First-principles data

r2SCAN+U run on TbNiNpO6 (P-31c) finished: Np–O nearest-neighbor distance = 2.01 Å, Ni–O nearest-neighbor distance = 2.06 Å, Tb–O nearest-neighbor distance = 2.30 Å
r2SCAN run on AcRu₂B₂ (Fddd) finished: EFG Vzz (B) = -1.03 ×10²¹ V/m², ηQ(B) = 0.82, B NQCC (absolute value) = 1.01 MHz, highest B NQR frequency = 0.558 MHz
r2SCAN run on AgAsO3 (R-3) finished: m* of holes parallel to the (001) plane = 2.6 m_e, hole mass parallel to the c-axis = 1.1 m_e
r2SCAN run on Nd3InC (Pm-3m) finished: g(EF) = 0.30 per eV per atom